Crystal; Space group; Case; Functional; Result
hexagonal Ti3Fe3GaGe2; No. 189; (10-11) facet; r2SCAN; surface energy 2.03 J/m2
orthorhombic Zr2Ge3; No. 43; -; r2SCAN; volume 18.8 Å³/atom